* α-O in C2/m, -4.5% biaxial strain in the (100) plane: rVV10 lattice constant a 5.903 Å, cell parameter along the b axis 3.201 Å, cell parameter along the c axis 4.049 Å, ρ 1.613 g/cc, nearest-neighbor distance averaged over all atoms 1.228 Å, minimum distance from O to its nearest neighbors 1.228 Å; vs lab value: unstrained O2 (α, C2/m): density 1.53 g/cm³ (crystallographic)
* SnB2VO6 in R-3, -0.8% uniaxial strain along [0001]: DFT-HSE06 lattice constant a 4.875 Å, cell parameter along the c axis 15.88 Å, ρ 4.379 g/cc, nearest-neighbor distance averaged over all atoms 1.543 Å, minimum distance from V to its nearest neighbors 1.923 Å, maximum first-shell bond length around vanadium 1.923 Å
* AgCu2S2O10 in C2/m, -2% uniaxial strain along [010]: DFT-r2SCAN lattice constant a 7.465 Å, cell parameter along the b axis 6.410 Å, cell parameter along the c axis 8.118 Å, ρ 4.284 g/cc, nearest-neighbor distance averaged over all atoms 1.567 Å, minimum distance from S to its nearest neighbors 1.455 Å
* Pb5SnS5Se in Pm, -1% uniaxial strain along [100]: DFT-HSE06 lattice constant a 7.285 Å, cell parameter along the b axis 4.229 Å, cell parameter along the c axis 10.43 Å, ρ 7.206 g/cc, nearest-neighbor distance averaged over all atoms 2.873 Å, minimum distance from Se to its nearest neighbors 3.018 Å
* Ag2SiTe3 in Cm: DFT-r2SCAN lattice constant a 7.800 Å, cell parameter along the b axis 13.26 Å, cell parameter along the c axis 7.612 Å, ρ 5.620 g/cc, nearest-neighbor distance averaged over all atoms 2.599 Å, cell angle beta (conventional cell) 109.8 degrees
* ZrPd8 in I4/mmm, at 4 GPa: DFT-r2SCAN lattice constant a 8.327 Å, cell parameter along the c axis 3.933 Å, ρ 11.48 g/cc, nearest-neighbor distance averaged over all atoms 2.772 Å, minimum distance from Pd to its nearest neighbors 2.770 Å, maximum first-shell bond length around palladium 2.787 Å
* L12 NbRu3 in Pm-3m: DFT-PBEsol lattice constant a 3.851 Å, ρ 11.52 g/cc, nearest-neighbor distance averaged over all atoms 2.723 Å
* Ti5Mg2 in C2/m: DFT-r2SCAN lattice constant a 9.583 Å, cell parameter along the b axis 4.091 Å, cell parameter along the c axis 6.544 Å, ρ 3.768 g/cc, nearest-neighbor distance averaged over all atoms 2.877 Å, cell angle beta (conventional cell) 98.41 degrees
* Zr2MnCu in Immm, -1.5% biaxial strain in the (001) plane: DFT-r2SCAN lattice constant a 6.303 Å, cell parameter along the b axis 6.350 Å, cell parameter along the c axis 13.10 Å, ρ 7.624 g/cc, nearest-neighbor distance averaged over all atoms 2.744 Å, minimum distance from Cu to its nearest neighbors 2.768 Å
* Co2Al3 in I4/mmm, at 3 GPa: DFT-PBEsol lattice constant a 2.915 Å, cell parameter along the c axis 13.99 Å, ρ 5.554 g/cc, nearest-neighbor distance averaged over all atoms 2.421 Å, minimum distance from Al to its nearest neighbors 2.400 Å, maximum first-shell bond length around aluminum 2.929 Å
* Zr2WTi2C5 in R-3m, at 8 GPa: DFT-r2SCAN lattice constant a 3.142 Å, cell parameter along the c axis 77.04 Å, ρ 7.898 g/cc, nearest-neighbor distance averaged over all atoms 2.198 Å, minimum distance from W to its nearest neighbors 2.176 Å, maximum first-shell bond length around tungsten 2.183 Å
* Ce2N2Cl5 in Cmmm: DFT-r2SCAN lattice constant a 8.494 Å, cell parameter along the b axis 14.01 Å, cell parameter along the c axis 4.069 Å, ρ 3.329 g/cc, nearest-neighbor distance averaged over all atoms 2.455 Å, minimum distance from Ce to its nearest neighbors 2.034 Å
* Sr3Sc2O7 in I4/mmm, -0.75% biaxial strain in the (001) plane: DFT-r2SCAN lattice constant a 4.070 Å, cell parameter along the c axis 20.89 Å, ρ 4.460 g/cc, nearest-neighbor distance averaged over all atoms 2.187 Å, minimum distance from O to its nearest neighbors 2.035 Å, maximum first-shell bond length around oxygen 2.104 Å
* MgGeZnSe3 in P3m1: DFT-HSE06 lattice constant a 3.883 Å, cell parameter along the c axis 9.468 Å, ρ 5.363 g/cc, nearest-neighbor distance averaged over all atoms 2.722 Å, minimum distance from Mg to its nearest neighbors 2.738 Å, maximum first-shell bond length around magnesium 2.741 Å
* LaTaN2O in Fmmm, +1.5% biaxial strain in the (001) plane: DFT-HSE06 lattice constant a 8.005 Å, cell parameter along the b axis 8.122 Å, cell parameter along the c axis 8.175 Å, ρ 9.094 g/cc, nearest-neighbor distance averaged over all atoms 2.151 Å, minimum distance from Ta to its nearest neighbors 2.044 Å
* PdTa2O6 in P42/mnm: DFT-r2SCAN lattice constant a 4.812 Å, cell parameter along the c axis 9.329 Å, ρ 8.676 g/cc, nearest-neighbor distance averaged over all atoms 2.002 Å